Simulation summary

Cs3Tl2NpSe6 (C2/m) by r2SCAN+rVV10 -> closest Np–Se contact distance 2.84 Å, closest Tl–Se contact distance 2.95 Å, closest Cs–Se contact distance 3.54 Å
AuPdSn4 (No. 123) by DFT (r2SCAN) -> closest Pd–Sn contact distance 2.83 Å, closest Au–Sn contact distance 2.90 Å
V2RhIrGe2 (Pm) by DFT (r2SCAN) -> closest Rh–Ge contact distance 2.48 Å, closest Ir–Ge contact distance 2.50 Å, closest V–Rh contact distance 2.50 Å
Mo5Ti2V2 (No. 1) by DFT (r2SCAN) -> shortest Mo–Mo bond length 2.59 Å, closest V–Mo contact distance 2.60 Å, closest Ti–Mo contact distance 2.62 Å